Ca3W2O9 in R-3c
functional: HSE06
magnetization M: 0.00 μB/atom

Pd3Te8 in R-3
functional: r2SCAN, from the optical spectrum
free-carrier plasma frequency ω_p: 4.64 eV

MnGaSn (001) in I4/mmm
functional: r2SCAN
surface energy per unit area: 0.76 J/m^2

Pd5Te2 in C2/m
functional: r2SCAN
ρ: 10.67 g/cm^3
decomposition energy (negative if stable): 32 meV per atom
cohesive energy (E_coh): 3.85 eV atom⁻¹
N(E_F): 0.53 per eV per atom

AlGeTe3 in P-31m
functional: HSE06
calculated minimum vertical gap between the valence and conduction bands: 1.78 eV

Y2W2O7 in I4_1/a
functional: r2SCAN+U
ρ: 7.95 g/cm^3
decomposition energy (negative if stable): 46 meV per atom

Sr2Mg2Cd15 in R-3m, (01-12) surface
functional: r2SCAN
remark: perhaps lowered by a distortion
surface energy per unit area: 0.69 J/m^2

Ba2MgAs2 in Ibam
functional: r2SCAN+rVV10
lattice thermal conductivity along the a axis at 300 K from the Boltzmann transport equation with r2SCAN: 1.44 W/m·K
lattice thermal conductivity along the b axis at 300 K (BTE, r2SCAN): 1.30 W/m·K
κ_L along c at 300 K (r2SCAN-BTE): 2.06 W/m·K
Λ_50 at 300 K (phonon BTE, r2SCAN): 21.0 nm
r2SCAN-BTE orientationally averaged lattice thermal conductivity at 300 K in the isotopically pure limit: 1.62 W/m·K
four-phonon contribution to the total scattering rate of heat-carrying phonons at 300 K (BTE, r2SCAN): 7.5 %